When the Fe-Pd-Pt compound Fe4Pd3Pt2 (Imm2, #44) is calculated with HISS (remark: doubtful: the cells may differ in a second way, such as a distortion that only some of them made, so their differences needn't come from the stated change), the magnetic moment per atom is 1.7 Bohr magnetons per atom.